Computed values

* tantalum tin sulfide TaSnS4, isolated sheet, under an in-plane biaxial strain of +2%: r²SCAN density of states within about 0.2 eV of the Fermi level 0.400 states/eV per atom
* orthorhombic RuPtPdNi intermetallic (Pmmm, orthorhombic): LAK density of states within about 0.2 eV of the Fermi level 1.325 states/eV per atom, mean Fermi velocity 3.356 10⁵ m/s
* BaTiNi2Sb2 (R3m): PBE density of states within about 0.2 eV of the Fermi level 0.426 states/eV per atom
* Cd4S2SeTe (Pmm2): r2SCAN+rVV10 density of states within about 0.2 eV of the Fermi level 0.128 states/eV per atom
* fcc platinum: LDA density of states within about 0.2 eV of the Fermi level 1.729 states/eV per atom, mean Fermi velocity 4.473 10⁵ m/s, shear modulus (Hill average) 68.91 GPa, Young's modulus (Hill average) 192.3 GPa, elastic constant C11 380.3 GPa, elastic constant C12 271.0 GPa; vs measured: shear modulus 61 GPa (polycrystal, 291 K, pure, cast), Young's modulus 165 GPa (298 K), C11 346.7 GPa (cubic, single crystal), C12 250.7 GPa (fcc, 298 K)
* WMo2ReS8, sheet: GFN1-xTB (tight binding) density of states within about 0.2 eV of the Fermi level 0.300 states/eV per atom
* hexagonal titanium molybdenum nitride TiMoN2 (P63/mmc, hexagonal), under 16 GPa: LDA density of states within about 0.2 eV of the Fermi level 0.582 states/eV per atom
* tetragonal indium gallium nitride InGaN2 (P4/mmm, tetragonal), under 20 GPa: PBEsol (remark: doubtful) density of states within about 0.2 eV of the Fermi level 0.071 states/eV per atom
* Heusler Zn2CuAu (Fm-3m, cubic), uniaxial strain ∥ [111]: +2%, transverse dimensions constant: PBEsol+D3(BJ) density of states within about 0.2 eV of the Fermi level 0.249 states/eV per atom, mean Fermi velocity 13.46 10⁵ m/s
* tetragonal strontium lead ruthenium oxide SrPbRu2O6 (I-42m, tetragonal), +2.4% isotropic strain within the (100) plane: vdW-DF-cx density of states within about 0.2 eV of the Fermi level 0.590 states/eV per atom, spin polarisation near the Fermi level -24.90 %, largest spin moment on one atom 1.086 μB
* hexagonal molybdenum niobium selenide MoNbSe4 (P-6m2, hexagonal), under 4 GPa: PBE+rVV10L density of states within about 0.2 eV of the Fermi level 0.439 states/eV per atom
* MgLa2WO6 (R-3), +3.6% biaxial strain in the (11-20) plane: MS2 density of states within about 0.2 eV of the Fermi level 0.357 states/eV per atom
* orthorhombic tungsten molybdenum nitride WMoN2 (Pmc21, orthorhombic): PBEsol density of states within about 0.2 eV of the Fermi level 0.410 states/eV per atom, shear modulus (Hill average) 234.0 GPa, Young's modulus (Hill average) 582.4 GPa, Poisson's ratio (Hill average) 0.244, longitudinal speed of sound in a polycrystal 7.319 km/s, transverse speed of sound in a polycrystal 4.257 km/s
* orthorhombic Sn2Cd2S3Te (Pmmm, orthorhombic): MS2 density of states within about 0.2 eV of the Fermi level 0.193 states/eV per atom
* simple cubic arsenic: PBEsol density of states within about 0.2 eV of the Fermi level 0.400 states/eV per atom, mean Fermi velocity 16.65 10⁵ m/s
* monoclinic Ni3Al4 intermetallic (C2/m, monoclinic): r²SCAN density of states within about 0.2 eV of the Fermi level 0.483 states/eV per atom
* tetragonal zirconium titanium nitride ZrTiN2 (P4/mmm, tetragonal), ε_[001] = -1%, uniaxial: PBE density of states within about 0.2 eV of the Fermi level 0.401 states/eV per atom, mean Fermi velocity 7.570 10⁵ m/s
* B2 ruthenium monosilicide, -2% isotropic strain within the (001) plane: PBE (remark: doubtful) density of states within about 0.2 eV of the Fermi level 0.115 states/eV per atom
* trigonal gold chromium sulfide AuCrS2 (P-3m1, trigonal): RPBE (remark: doubtful) density of states within about 0.2 eV of the Fermi level 0.126 states/eV per atom, spin polarisation near the Fermi level 68.71 %
* orthorhombic Li2TiTa intermetallic (Pmm2, orthorhombic), lattice parameters set to Li2ScTa values: PBEsol density of states within about 0.2 eV of the Fermi level 0.734 states/eV per atom, mean Fermi velocity 3.444 10⁵ m/s
* Ti2SSe3, sheet: PBE (remark: doubtful) density of states within about 0.2 eV of the Fermi level 0.198 states/eV per atom
* hexagonal tantalum(IV) carbide (P63/mmc, hexagonal): optB86b-vdW density of states within about 0.2 eV of the Fermi level 0.428 states/eV per atom, mean Fermi velocity 6.239 10⁵ m/s
* tetragonal Cr2Tl intermetallic (I4/mmm, tetragonal): r²SCAN density of states within about 0.2 eV of the Fermi level 0.786 states/eV per atom, mean Fermi velocity 3.512 10⁵ m/s
* trigonal TiWS3Se (P3m1, trigonal): rVV10 (remark: doubtful) density of states within about 0.2 eV of the Fermi level 0.185 states/eV per atom
* rhombohedral Na2Rb2PCl (R-3m, rhombohedral): PBE+SOC (remark: doubtful) density of states within about 0.2 eV of the Fermi level 0.243 states/eV per atom
* monoclinic NbW2Mo intermetallic (Pm, monoclinic), ε_[100] = +1.5%, uniaxial: PBEsol density of states within about 0.2 eV of the Fermi level 0.421 states/eV per atom, mean Fermi velocity 7.489 10⁵ m/s
* rhombohedral SrCu2Ga intermetallic (R-3m, rhombohedral), ε_[0001] = +0.5%, uniaxial: WC density of states within about 0.2 eV of the Fermi level 0.479 states/eV per atom, mean Fermi velocity 6.341 10⁵ m/s
* tetragonal hafnium tungsten vanadium nitride HfW2VN2 (P4mm, tetragonal), under 8 GPa: PBEsol density of states within about 0.2 eV of the Fermi level 0.403 states/eV per atom
* tetragonal lithium iron cobalt phosphide Li2FeCoP2 (P-4m2, tetragonal): SCAN density of states within about 0.2 eV of the Fermi level 0.217 states/eV per atom
* VRu5Co4 (P4/mmm): r²SCAN density of states within about 0.2 eV of the Fermi level 1.099 states/eV per atom, spin polarisation near the Fermi level -4.53 %, largest spin moment on one atom 2.030 μB
* HgSb3 (Pm-3m): LDA density of states within about 0.2 eV of the Fermi level 0.677 states/eV per atom
* monoclinic ruthenium palladium germanide RuPdGe2 (P21, monoclinic), +2.4% isotropic strain within the (001) plane: PBE (remark: doubtful) density of states within about 0.2 eV of the Fermi level 0.209 states/eV per atom